When a surface F atom (bonded to Hf, and to Zr of the adsorbate; 0.1 Å below the adsorbate-free surface's top heavy atom) beside intact adsorbed ZrCl4 on fluorinated monoclinic HfO2(-111) with a surface F density of 18.3 × 10¹⁴ cm⁻² (at a coverage of 0.76/nm²) is calculated with r²SCAN+rVV10 (remark: the surface is metastable, as it has a lower form; partly dissociated, with a bond stretched by over 18%), the d_F-Hf is 2.03 Å and the substrate–adsorbate bond distance d(F–Zr) is 2.17 Å.